First-principles data

We ran TASK on C20H14S2 (#14) (at 4 GPa) and found that its electron band mass is 1.67 m₀.
We ran DFT (PBEsol) on Ca6W2N6O (#148) (at 3 GPa) and found that its atomic volume is 15 Å3/atom.